[LDA + Kubo-Greenwood on PBEsol geometries] TaSi2 (P6_222), randomly located silicon vacancy defects (V_Si), 12.2 per 100 lattice sites, or 18% of the Si sites, atoms at rest, averaged over directions (remark: not checked against measurements): electrical resistivity in the T → 0 limit = 186 μΩ·cm, concentration-normalised residual resistivity of the defects = 15 μΩ cm per % of sites
[PBEsol + Kubo-Greenwood] TaC (Fm-3m), random distribution of O on the C sublattice, 2.9 per 100 lattice sites, or 6% of the C sites, atoms at rest, averaged over directions (remark: not checked against measurements): electrical resistivity in the T → 0 limit = 30.1 μΩ·cm, concentration-normalised residual resistivity of the defects = 10 μΩ cm per % of sites
[r2SCAN + Kubo-Greenwood on PBEsol geometries] CuAl2 (I4/mcm), randomly placed interstitial C atoms, 2.9 per 100 lattice sites, atoms at rest, averaged over directions (remark: not checked against measurements): electrical resistivity in the T → 0 limit = 27.5 μΩ·cm, concentration-normalised residual resistivity of the defects = 9.6 μΩ cm per % of sites
[r2SCAN + Kubo-Greenwood on PBEsol geometries] Al3Nb (I4/mmm), random distribution of Al on the Nb sublattice, D022 structure, 6.2 per 100 lattice sites, or 25% of the Nb sites, atoms at rest, averaged over directions (remark: not checked against measurements; may be somewhat high, as the method gives the perfect crystal a resistivity too; the host has few or slow carriers, so it may be off severalfold): electrical resistivity in the T → 0 limit = 232 μΩ·cm, concentration-normalised residual resistivity of the defects = 37 μΩ cm per % of sites